crystal; symmetry; case; method; remark; result
Ba₂SrAlO; P4/mmm; -; DFT (LDA); -; V/N 28.7 A^3/atom
USbTe; P4/nmm; selenium-on-tellurium substitution, substitution level 1/8; DFT-r2SCAN; doubtful: it includes the strain energy of another functional's geometry; energy of substitution -0.55 eV
ordered HfTa₀.₅Nb₀.₅C₂; I4/mmm; neutral hafnium vacancy, supercell of 32 atoms; DFT-r2SCAN; -; density of states N(E) averaged over approximately E_F ± 0.4 eV 0.256 states/eV per atom
In₃Se₄; C2/m; -; HSE03; -; density of states N(E) averaged over approximately E_F ± 0.2 eV 0.156 states/eV per atom
Ga₂AlN₂P; P3m1; tin-on-gallium substitution (next to 4 N), substitution level 1/8; TASK; -; density of states N(E) averaged over approximately E_F ± 0.4 eV 0.097 states/eV per atom
MgMnPt₂; P4/mmm; iron-on-manganese substitution, substitution level 1/8; PBEsol+DMFT; not the ground state; "maximum long-time d-shell magnetic moment in the paramagnetic phase 3.937 μB; largest instantaneous d-shell magnetic moment 4.031 μB"
Ti₆In₂N; P4/mmm; -; DFT-PBEsol; -; "elastic constant C33 165.7 GPa; elastic constant C44 83.40 GPa; polycrystalline Poisson's ratio ν (Hill average) 0.316"
(100)-oriented Sc₂MnGe₂ surface; P4/mbm; 6.5 Å slab; DFT-HSE06; "not the ground state; doubtful"; spin polarisation of the electronic states near the Fermi level 37.15 %
Ti₄InBiN₂; P6̄m2; -; DFT-r2SCAN; -; density of states N(E) averaged over approximately E_F ± 0.4 eV 0.607 states/eV per atom
TaWC2; -; (11-20) film, about 7 Å thick, with Mo for the outermost Ta; DFT-PBEsol; -; density of states N(E) averaged over approximately E_F ± 0.2 eV 0.594 states/eV per atom
HfPt₃S₂Se₆; Cm; -; HSE06+D3(BJ); -; "computed largest gap near E_F 0.649 eV; computed E_LUMO − E_HOMO 0.649 eV"
Hf₂Nb₂TiC₅; R3m; -; HISS; -; density of states N(E) averaged over approximately E_F ± 0.4 eV 0.214 states/eV per atom
(112̄0)-oriented Nb₄AlGeC₂ surface; P6̄m2; 7.9 Å slab; DFT-r2SCAN; -; work function Φ 3.80 eV
(100)-oriented BaIrRhB₂ surface; I4̄m2; 7.8 Å slab; DFT-HSE06; -; work function Φ 3.68 eV
NiCu2Si; I-4m2; (100) surface, 9.0 Å film; MS-B86bl; -; work function Φ 4.55 eV
Sr4SbBr5; C2/m; neutral Sr vacancy (next to 4 Br and 2 Sb), 30-atom cell; DFT-HSE06; -; "computed largest gap near E_F 1.412 eV; computed E_LUMO − E_HOMO 1.412 eV"